At the r2SCAN level, phosphorus on the nitrogen site in anosovite-type Ta3N5 (on the 8f site with 4 Ta neighbours at a mean 2.12 Å) shows a d_min(P–N), q = +2 of 1.75 Å and a P displacement from the ideal lattice site, charge state +2 of 2.21 Å.